Calculated properties

formula	case	method	remark	Bader effective charge of ruthenium in the ground state [e]	Ru Bader charge (core-hole state, incl. hole charge) [e]
Ru(0001), with a quarter layer of O in hcp hollows (2×2)	surface Ru atom (bonded to O and 9 Ru, and to Ga of the adsorbate; 1.1 Å below the adsorbate-free surface's top heavy atom; one of 3 alike) beside reacted GaMe3 (split into CH3Ga (on Ru) and 2 × CH3 (on Ru)), coverage 0.99 per nm²	r2SCAN on r2SCAN+rVV10 geometries	other products may be lower	0.15	-0.15